Calculated properties

- monoclinic Na2Li4Si2O7 (C2): DFT-r2SCAN ρ 2.44 g/cm^3, energy above the convex hull of competing phases 85 meV per atom, cohesive energy per atom 4.99 eV atom⁻¹
- monoclinic LuNiO3: r2SCAN+U largest local moment 1.49 μB, magnetization 0.23 T, energy gain of the FM state over the most stable alternative spin configuration 15 meV per magnetic atom [experiment: ordered moment = 0.7 μB (monoclinic P21/n, for Ni, smaller-moment Ni site, charge-ordered)]
- Mn2GeN3 (Cmc21): DFT-r2SCAN largest local moment 3.47 μB, magnetization 0.00 T, Fermi-level spin polarization magnitude 0.0 %, energy gain of the FM state over the most stable alternative spin configuration -173.8 meV per magnetic atom
- tetragonal BaNi2GeP (P4/nmm): DFT-r2SCAN computed bandgap energy 0.00 eV
- orthorhombic KMn3O6 (Cmcm): r2SCAN+U largest local moment 3.37 μB, magnetization 0.00 T, energy gain of the FM state over the most stable alternative spin configuration -9 meV per magnetic atom
- monoclinic Li3Ni4Al3O10 (Pm): r2SCAN+U volume per atom 8.7 Å³/atom
- rhombohedral AcAlF6 (R-3m), gap: HSE06, wavelength: 150, thickness: 500: an independent-particle absorption spectrum (r2SCAN+rVV10, shifted to HSE06's gap) computed absorption onset relative to the band gap 0.58 eV, spread in the absorption edge across light polarizations 0.39 eV, linear absorption coefficient at a wavelength of 150 nm 0.00 per μm, photovoltaic efficiency limit for an absorber thickness of 500 nm 0.0 %, index of refraction n for 150 nm light 1.68, birefringence (λ = 150 nm) 0.027
- monoclinic EuInBS4 (Cc): r2SCAN+rVV10 ρ 4.36 g/cm^3, energy above the convex hull of competing phases 11 meV per atom, cohesive energy per atom 4.55 eV atom⁻¹